Calculated properties

Task: estimate the r²SCAN result for Sc on Hf's site at the coherent twin boundary through the cations on (111) in HfN (Fm-3m) (remark: not checked against measurements).
Answer: E_seg at the site nearest the fault plane, negative for binding 0.441 eV, E_seg at the most stable site near the fault, negative for binding -0.005 eV and Δγ per 1% of sites (dilute random solution estimate) 7.1 mJ/m²

Task: estimate the r2SCAN+rVV10 result for the P21/c monoclinic phase of HfO2 with Sc dopants on 3.12% of cation sites and P co-dopants on 3.12% (0 GPa, Hf30ScPO64 quasirandom supercell, single configuration) (remark: not checked against measurements).
Answer: ε_∞ (mean) 4.47

Q: What does HSE06 give for the (C_N + B_Al) complex in aluminum nitride (AlN) (charge 0, spin 1/2, about C1 symmetry, nucleus: Al with 3 N at 1.87 to 1.88 Å and 1 C at 2.10 Å, 2.1 Å from the atom with the most spin) (remark: the isotropic part lacks core polarization)?
A: The principal ²⁷Al hyperfine coupling of smallest magnitude is 47.5 MHz, the intermediate-magnitude principal component of A(²⁷Al) is 48.1 MHz and the largest-magnitude principal value of the ²⁷Al hyperfine tensor is 99.9 MHz.

Task: estimate the r²SCAN result for the 15 O atoms (those within 4 Å of the defect) at an O vacancy with one H 2.0 Å away (charge -1; as H on metal; the missing O was bonded to 1 In, 1 Ga and 1 Zn; the metals nearest to the vacant site are Zn at 1.6 Å, Ga at 1.7 Å, In at 2.3 Å, Zn at 3.4 Å and In at 3.4 Å) in amorphous InGaZnO_x (In/Ga/Zn molar ratio 5/1/6) (remark: not checked against measurements; a learned potential made the glass; it may ionize in a larger cell; metals trap two of the electrons, and in HSE06 such forms are almost never as stable as charge +1; without the cell's charged background, about 0.2 eV higher per unit of positive charge).
Answer: average O 1s XPS binding-energy shift (initial-state approximation, referenced to the same atoms without the defect) -0.18 eV

Task: estimate the rev-vdW-DF2 result for substitutional Pt on a top-layer site of the ferromagnetic Ni(100) surface (remark: this method missed its lab check on pure metals).
Answer: substitution energy of Pt for Ni relative to solid Pt and ferromagnetic bulk Ni -0.41 eV and E_seg (vs. equivalent site 5.2 Å deep, negative when this site is preferred) -0.28 eV

Task: estimate the HSE06 result for a-InGaZnO4 (cooled at 3 K/ps) with interstitial H (3-site average, 1 In around the site) (remark: a learned potential made the glass; not checked against measurements; in r2SCAN it would probably ionise first at some sites).
Answer: lowest saddle-point energy relative to the initial site for one H hop between metals, q = -1 0.43 eV

Q: What does r2SCAN on HSE06 geometries give for the (Cu_i + Sn_Si) complex in Si (charge 0, spin 1/2, about C2v symmetry, nucleus: Cu with 9 Si at 2.44 to 2.79 Å and 1 Sn at 2.77 Å, part of the defect and with the most spin) (remark: probably depends on the cell's size)?
A: The spin-up minus spin-down electron count in the atom's Voronoi cell is 0.102 electrons.

Task: estimate the HSE06 result for the (v_O + Y_Hf) complex in orthorhombic hafnium oxide (HfO2) (Pca21) (charge 0, spin 1/2, on the O site with 3 Hf at a mean 2.10 Å, about C1 symmetry, nucleus: O with 3 Hf at 2.02 to 2.21 Å, 4.02 Å from the atom with the most spin) (remark: the electron may be partly the host's own).
Answer: PAW-sphere p spin population of the atom 0.009 electrons

Q: What does HSE06-D3(BJ) on r2SCAN+rVV10 geometries give for an antiparallel bilayer of MgCl2 on PtS2 in AbC CbA stacking (sites lettered from the bottom, anions in capitals, strained to a common lattice) (remark: not checked against measurements; sensitive to the layer spacing, which this method didn't relax)?
A: The relative stacking energy (AbC AcB set to zero) is 82.35 meV per unit cell.

Task: estimate the r2SCAN on r2SCAN+rVV10 geometries result for adsorbed atomic O on β-Si3N4(0001) with 6.0 F and 6.0 NH per nm² (coverage 0.67 per nm²) (remark: a bond of the surface opens).
Answer: adsorbate-induced vacuum level shift relative to the adsorbate-free surface 0.11 eV

Task: estimate the r2SCAN+rVV10 result for Sb6 cluster adsorbed on clean TaC(100) (lowest-energy isomer identified, without surface reaction) (remark: this method missed its lab check).
Answer: energy gain per atom on clustering of isolated adatoms (positive if clustering is favourable) -0.27 eV, detachment energy of one atom to an isolated adatom -0.27 eV, average binding energy per atom of the supported cluster, free-atom reference (positive = bound) 3.10 eV, E_4 + E_2 − E_N (adsorbed clusters, N the total number of atoms) 0.61 eV and E_3 + E_3 − E_N (adsorbed clusters, N the total number of atoms) 0.16 eV

Task: estimate the G0W0@ωB97X-D3(BJ)//ωB97X-D3(BJ) result for gaseous SiF(OMe)2 (name: fluorodimethoxosilicon) (remark: not checked against measurements).
Answer: vertical ionization energy from occupied level 7 (counted from the HOMO, degenerate levels as one) 15.2 eV, vertical ionization energy from occupied level 8 (counted from the HOMO, degenerate levels as one) 15.5 eV, vertical ionization energy from occupied level 9 (counted from the HOMO, degenerate levels as one) 15.6 eV, vertical ionization energy from occupied level 10 (counted from the HOMO, degenerate levels as one) 16.0 eV, vertical ionization energy from occupied level 11 (counted from the HOMO, degenerate levels as one) 16.2 eV and vertical ionization energy from occupied level 12 (counted from the HOMO, degenerate levels as one) 16.4 eV

Task: estimate the rev-vdW-DF2//r2SCAN+rVV10 result for the etch step (*O)2SiF2 + HCl(g) + NH3(g) → (*O)SiClF2 + *OH + NH3(g) (HCl breaking the Si-O back bond, with NH3 as the proton's relay; once the site has reacted with 1 HF) on a-SiO2 surface with OH coverage of 4.1 nm⁻² (Si site with initial bond lengths Si-F 1.57, 1.58 Å and Si-O 1.60, 1.61 Å, breaking the 1.61 Å bond, 1.45 nm² cell) (remark: not checked against measurements; a proton is already shared or passed in the adsorbed state; one patch of a glass that a learned potential made; one site of one small amorphous model; the surface is metastable, as it has a lower form).
Answer: E_coads (both molecules before reaction, negative when bound) -2.03 eV

Task: estimate the LC-ωPBE-D3(BJ)/SMD//B3LYP-D4 with no outer waters result for the electrode reaction [VO2F(OH)]⁻ + H2O + H⁺ + e⁻ ⇄ [VOF(OH)2(H2O)]⁻ (aqueous) (remark: the same calculation in ωB97M-V/SMD missed its lab check; the method's mean absolute error on like measurements is 0.44 V).
Answer: standard half-cell reduction potential versus SHE 0.38 V

Task: estimate the r²SCAN result for F at the Σ11 (113)[1-10] symmetric tilt grain boundary in fcc Al (1.08 solute atoms per nm²) (remark: this method missed its lab check).
Answer: minimum segregation energy over all sites, relative to the most stable bulk Al site (negative if bound) -0.54 eV

Task: estimate the HSE06 result for Si on Ga's site with added H near the interface of pseudomorphic Al0.25Ga0.75N on GaN(0001) (4.2 Å into the Al0.25Ga0.75N from interface 1, the Ga face, (0001), of GaN against Al0.25Ga0.75N) (remark: one site in one model; one charge is only metastable; the passivant doesn't stay bonded at the defect; its depth differs with its charge; this method missed its lab check).
Answer: thermodynamic charge transition level ε(+2/+1) referenced to the GaN valence band maximum 3.52 eV